Relaxed structures from a DFT study of interstitial H near the interface of HfO2 on In-terminated InP(001)

They can include metastable forms and reference structures, such as a clean host or a free molecule. Learned potentials proposed many of the starting structures, and made any amorphous part.

A periodic cell (H5Hf80In96O182P80, charge -1), relaxed in HSE06:
443
Lattice="11.8136 11.8136 0 -11.8136 11.8136 0 -0.8021 0.7051 27.9106" pbc="T T T"
O 1.332 1.627 0.223
In -2.691 5.613 0.182
In 5.319 9.28 0.245
H 9.551 10.507 0.2
O 1.298 13.585 0.208
In -2.669 17.41 0.191
In -0.095 8.942 0.318
In -6.526 9.342 0.27
In -0.108 20.649 0.252
In 8.732 11.992 0.628
In -2.894 12.053 0.681
In -0.278 3.136 0.757
In -0.21 15.017 0.798
H -1.899 10.578 0.898
In 2.557 11.803 0.999
In -9.089 11.975 1.148
P -4.639 16.318 1.535
P 7.158 16.299 1.516
P -1.741 7.48 1.644
P 4.035 7.567 1.637
P 4.048 19.396 1.619
P 1.328 4.834 1.682
P -4.808 10.587 1.702
P 1.372 16.718 1.729
P -1.749 19.308 1.657
P 6.946 10.533 1.792
P 4.194 13.619 1.767
P -7.493 13.735 1.868
P 1.061 22.185 2.005
P 10.024 13.513 2.148
P 1.039 10.275 2.237
P -1.724 13.629 2.225
In 5.65 6.069 2.993
In 5.657 17.881 2.988
In -3.302 9.015 3.058
In 8.491 8.998 3.116
In 2.649 3.338 3.244
In -0.263 6.076 3.223
In 2.673 15.111 3.206
In -0.242 17.922 3.25
In -6.165 12.026 3.291
In 5.54 12.02 3.276
In 2.682 20.741 3.332
In 2.71 8.86 3.431
In 8.423 15.018 3.36
In -3.374 15.072 3.4
In -0.321 11.978 3.528
In 11.5 11.955 3.47
P -4.748 7.531 4.59
P 7.053 7.511 4.625
P 1.253 1.708 4.723
P -1.803 4.651 4.736
P 4.21 4.713 4.693
P -1.895 10.421 4.743
P 9.95 10.416 4.735
P -7.685 10.526 4.729
P 4.214 16.513 4.667
P 1.145 7.469 4.842
P 4.118 10.508 4.786
P -4.752 13.482 4.825
P 1.268 13.541 4.751
P 7.021 13.457 4.79
P -1.785 16.513 4.771
P 1.164 19.366 4.814
In -6.19 9.001 6.139
In -0.321 3.127 6.173
In -3.297 6.118 6.176
In -0.34 9.025 6.208
In 5.628 9.001 6.173
In -9.153 12.01 6.216
In -3.268 11.954 6.232
In 2.646 12.008 6.24
In 8.536 11.955 6.2
In -6.245 14.995 6.213
In -0.306 14.958 6.182
In 5.571 14.993 6.201
In -3.294 17.942 6.216
In 2.699 17.895 6.2
In -0.33 20.854 6.236
In 2.689 6.056 6.251
P 1.154 4.593 7.667
P -1.812 7.553 7.678
P 4.133 7.574 7.706
P -4.736 10.456 7.674
P 1.135 10.524 7.681
P 7.096 10.461 7.679
P -1.761 13.437 7.672
P 10.041 13.425 7.662
P -7.706 13.511 7.686
P 4.113 13.515 7.687
P -4.756 16.443 7.705
P 1.17 16.444 7.651
P 7.06 16.443 7.688
P -1.803 19.384 7.699
P 4.136 19.394 7.685
P 1.153 22.355 7.683
In -0.319 6.086 9.131
In -6.209 11.985 9.067
In 5.608 11.989 9.064
In -3.257 14.921 9.114
In 8.553 14.922 9.105
In 2.614 14.984 9.141
In -0.307 17.907 9.137
In 2.617 20.854 9.146
In 2.609 3.153 9.156
In 5.577 6.09 9.201
In -3.252 9.007 9.18
In 2.607 9.04 9.15
In -0.319 11.97 9.206
In 5.579 17.906 9.184
In -3.246 20.832 9.198
In -0.319 23.787 9.205
P 4.123 10.554 10.545
P -1.785 4.584 10.575
P 1.118 7.571 10.642
P -7.691 10.553 10.55
P -4.735 13.415 10.571
P 7.081 13.418 10.57
P -10.67 13.516 10.643
P 1.15 13.524 10.628
P -1.78 16.403 10.575
P 1.125 19.394 10.645
P 4.015 4.66 10.666
P -4.722 7.534 10.656
P -1.737 10.414 10.692
P 4.02 16.483 10.659
P -4.719 19.35 10.662
P -1.729 22.235 10.703
In -6.282 14.897 11.95
In 5.531 14.901 11.944
In -6.228 9.08 12.01
In 5.582 9.081 12.011
In -3.272 11.9 12.044
In 8.541 11.906 12.048
In -9.144 12.035 12.016
In 2.671 12.041 12.006
In -0.265 3.249 12.121
In -3.239 6.004 12.1
In -0.261 15.061 12.117
In -3.236 17.818 12.104
In 2.507 6.128 12.21
In 2.511 17.944 12.208
In -0.334 8.907 12.295
In -0.33 20.722 12.303
P -1.816 13.489 13.414
P 9.994 13.493 13.419
P -4.828 16.327 13.426
P 6.983 16.328 13.423
P -7.716 7.711 13.523
P 4.096 7.708 13.523
P -10.507 10.537 13.508
P 1.308 10.537 13.495
P -4.771 10.478 13.56
P 7.042 10.478 13.559
P -7.661 13.462 13.571
P 4.152 13.465 13.565
P -1.823 7.322 13.73
P -1.825 19.139 13.734
P 0.951 4.771 13.765
P 0.951 16.587 13.76
In -0.463 11.858 14.688
In -8.981 15.25 14.74
In 2.832 15.252 14.735
In -0.468 23.674 14.691
In -3.505 14.702 14.826
In 8.304 14.707 14.828
In -6.204 17.94 14.774
In 5.609 17.941 14.77
In -3.407 8.878 14.987
In -6.042 12.106 15.033
In 5.767 12.107 15.028
In -3.412 20.693 14.992
In -8.835 9.395 15.068
In 2.975 9.396 15.063
O -1.629 10.176 15.159
O -1.635 21.994 15.163
O 3.984 5.075 15.592
O 3.983 16.89 15.587
In -0.807 6.007 15.782
In -0.81 17.821 15.783
O -2.341 4.306 15.865
O -4.749 7.168 15.869
O -4.619 13.317 15.911
O 7.192 13.316 15.907
O -2.342 16.117 15.865
O -4.752 18.98 15.877
O -7.341 10.65 15.998
O 4.471 10.65 15.994
H 2.171 8.944 16.509
H 2.166 20.748 16.506
O -0.399 7.936 16.726
O -0.213 11.826 16.744
O -0.404 19.753 16.725
O -0.219 23.644 16.746
O -9.301 14.89 16.789
O 2.511 14.893 16.783
Hf -1.103 9.862 17.043
Hf -1.108 21.677 17.046
O 0.946 5.645 17.127
O -3.208 9.044 17.134
O 0.944 17.462 17.123
O -3.21 20.858 17.139
Hf 3.107 5.109 17.423
Hf 3.109 16.924 17.419
O -6.764 12.974 17.621
O 5.047 12.972 17.615
O -4.828 15.437 17.706
O 6.988 15.438 17.695
Hf -2.895 4.085 17.769
O -5.01 11.246 17.782
O 6.801 11.245 17.779
Hf -2.898 15.899 17.769
O 2.984 18.924 17.849
O -1.558 5.745 17.888
O 2.985 7.109 17.853
Hf -4.638 7.414 17.853
Hf -6.988 10.866 17.941
Hf 4.822 10.864 17.938
O -2.723 13.859 17.898
O 9.09 13.858 17.894
O -1.559 17.558 17.886
Hf -4.636 19.227 17.862
O -0.064 2.818 17.956
O -0.061 14.628 17.954
Hf -4.729 13.339 18.148
Hf 7.081 13.34 18.14
Hf 0.966 7.549 18.23
O -6.012 8.818 18.246
Hf -8.428 13.839 18.248
Hf 3.381 13.838 18.241
Hf 0.966 19.366 18.224
O 5.807 8.819 18.253
O 0.595 9.543 18.323
O -2.075 11.124 18.3
O 9.739 11.123 18.309
O -7.432 15.683 18.35
O 4.383 15.681 18.341
O 0.594 21.362 18.32
Hf -0.913 1.081 18.378
O -6.344 6.33 18.378
O -8.893 11.793 18.413
O 2.922 11.79 18.416
Hf -0.911 12.89 18.38
O -6.342 18.143 18.396
Hf 0.061 4.549 18.795
Hf 0.062 16.36 18.79
O -3.971 5.61 18.906
O -3.971 17.422 18.914
Hf -3.721 10.189 19.026
Hf 8.086 10.194 19.03
O 2.031 4.844 19.202
O 2.032 16.652 19.195
Hf -7.577 7.677 19.416
Hf 4.235 7.673 19.423
O -3.324 7.983 19.379
Hf -5.837 16.381 19.449
Hf 5.977 16.384 19.435
O -3.321 19.797 19.387
O -7.84 9.788 19.528
O 3.973 9.781 19.526
O -1.898 4.161 19.59
O -11.387 11.891 19.605
O 0.427 11.885 19.604
O -1.897 15.976 19.587
Hf -9.956 10.448 19.671
Hf 1.856 10.444 19.676
O -5.526 14.404 19.848
O 6.287 14.407 19.837
O -0.231 6.843 19.855
O 2.127 8.187 19.947
O -4.111 12.279 19.89
O 7.701 12.28 19.88
O -0.228 18.661 19.855
O 2.126 20.007 19.94
Hf -2.31 6.327 19.991
Hf -2.311 18.136 19.997
O -8.744 14.289 20.162
O 3.072 14.287 20.153
O -1.428 1.497 20.507
O 4.134 5.609 20.525
O -1.426 13.305 20.501
O 4.137 17.44 20.506
O -5.028 9.825 20.622
O 6.789 9.821 20.634
O -2.333 10.142 20.599
O -2.339 21.966 20.608
O -6.823 12.122 20.689
O 4.999 12.113 20.691
O 0.302 4.06 20.778
O 0.302 15.871 20.773
Hf 2.307 4.306 21.166
Hf 2.306 16.115 21.159
O 0.54 9.898 21.347
Hf -0.87 11.477 21.262
O 0.535 21.716 21.338
Hf -0.869 23.292 21.254
O -6.976 8.01 21.368
O 4.838 7.997 21.373
Hf -6.853 10.226 21.433
Hf 4.959 10.216 21.428
Hf -5.065 13.22 21.41
Hf 6.751 13.225 21.403
Hf -1.581 3.299 21.465
O -8.993 11.101 21.489
O 2.829 11.087 21.49
Hf -1.586 15.107 21.459
O -5.328 16.816 21.484
O 6.488 16.828 21.468
O -2.517 5.227 21.712
Hf 1.006 7.808 21.742
O -2.526 17.035 21.714
Hf 0.992 19.616 21.721
Hf -8.436 13.082 21.778
Hf 3.383 13.075 21.772
O 8.233 14.567 22.042
Hf -3.616 9.909 22.123
Hf 8.202 9.904 22.134
O -3.581 14.559 22.053
O -9.838 14.505 22.325
O 1.981 14.501 22.317
Hf -6.806 17.941 22.343
Hf 5.007 17.956 22.324
O 1.828 5.979 22.371
O 1.82 17.796 22.351
O -3.612 7.99 22.503
O -6.809 13.923 22.542
O 5.009 13.927 22.532
O -3.614 19.8 22.52
O -5.114 11.406 22.607
O 6.738 11.429 22.608
O -11.391 12.273 22.61
O 0.436 12.27 22.604
O -2.161 11.224 22.828
O 9.678 11.196 22.848
O -0.456 19.541 22.949
O -0.435 7.728 22.97
O 2.309 8.77 22.987
O 2.291 20.578 22.972
O -7.883 16.345 23.103
O 3.934 16.356 23.072
O -0.621 3.381 23.235
Hf -3.958 4.618 23.157
O -0.639 15.189 23.224
Hf -3.953 16.414 23.177
Hf -10.2 10.69 23.26
Hf 1.622 10.698 23.273
O -7.202 10.183 23.417
O 4.659 10.169 23.415
O 2.744 12.551 23.732
O -5.303 6.07 23.847
O -9.107 12.565 23.752
Hf 0.748 2.072 23.91
Hf 0.747 13.893 23.908
O -5.3 17.855 23.863
O 4.023 6.801 24.145
O 4.022 18.623 24.123
O -2.744 5.941 24.304
O -3.795 9.851 24.26
O 8.031 9.852 24.278
O -0.054 10.027 24.33
O 6.564 15.1 24.345
O -2.736 17.749 24.313
O -0.063 21.839 24.312
Hf 2.207 5.687 24.425
Hf -7.184 14.825 24.43
Hf 4.616 14.846 24.41
O -5.244 15.072 24.363
Hf 2.204 17.505 24.405
Hf -3.777 7.752 24.48
Hf -3.772 19.557 24.495
O -2.849 3.451 24.59
Hf -5.584 10.888 24.618
Hf 6.257 10.918 24.61
O -2.849 15.251 24.626
O 2.157 3.61 24.69
O 2.17 15.451 24.664
O -0.977 0.909 24.755
O 0.165 5.916 24.842
O 6.003 8.429 24.779
O -5.831 8.476 24.785
Hf -8.088 8.809 24.791
Hf 3.75 8.813 24.795
Hf -1.947 10.796 24.823
O -0.928 12.664 24.766
O 0.163 17.726 24.818
Hf -1.935 22.617 24.823
Hf -0.116 8.064 24.948
O -6.628 12.718 24.937
O 5.231 12.73 24.933
Hf -0.119 19.862 24.921
O -9.365 10.377 25.114
O 2.48 10.385 25.12
Hf -1.406 4.688 25.207
Hf -1.392 16.484 25.211
O 1.963 7.617 25.299
O -3.904 12.031 25.281
O 7.963 12.053 25.272
O 1.95 19.436 25.273
O -2.033 8.552 25.356
O -2.022 20.393 25.395
Hf 7.825 13.977 25.624
Hf -6.327 6.55 25.708
Hf -3.976 13.951 25.66
Hf -6.318 18.363 25.725
Hf -8.436 12.096 25.775
Hf 3.42 12.106 25.78
O 1.479 13.12 25.839
O -0.092 15.017 25.812
O -0.092 3.238 25.868
O -10.394 13.055 25.91
O -6.834 16.427 25.995
O 4.983 16.436 25.986
O -7.001 10.436 26.109
O 4.865 10.421 26.082
O -4.476 6.876 26.394
O -8.111 14.21 26.399
O 3.726 14.223 26.361
O -4.463 18.674 26.409
Hf -0.624 1.213 26.644
O -7.658 7.755 26.637
Hf 1.842 3.29 26.668
O 2.217 5.253 26.695
O 4.183 7.783 26.656
Hf -0.55 12.962 26.666
Hf 1.839 15.097 26.652
O 2.212 17.068 26.675
O -1.4 11.055 26.772
O -1.145 22.893 26.772
O -2.42 13.736 27.017
O 9.405 13.852 26.967
O 0.212 8.288 27.106
O 0.22 20.03 27.084
O -2.025 5.058 27.157
O -1.998 16.864 27.165
O -5.054 14.085 27.348
O 6.736 14.072 27.32
In 1.99 7.202 27.514
In 2.024 18.999 27.501
H 0.676 11.788 27.563
O -8.698 11.613 27.752
O 3.261 11.62 27.75
In -6.671 15.282 27.83
In 5.102 15.266 27.832
